Q: What does transition-state theory on optB88-vdW//r2SCAN+rVV10 give for MoCl5 adsorbed on a full inhibitor layer of methanesulfonic acid (bound by MeSO3H + OH* → CH3SO3* + H2O; 3.4 per nm²), less one molecule per cell, on OH-terminated amorphous SiO2 (4.1 OH nm⁻²) (1.45 nm² cell, gas at 10 Pa) (remark: not checked against measurements; one patch of a glass that a learned potential made; the slab has a lower form; with estimated vibrations)?
A: The log10 of the equilibrium fractional coverage of the molecular (non-dissociated) precursor state at 400 °C, ignoring its reactions is -6.5.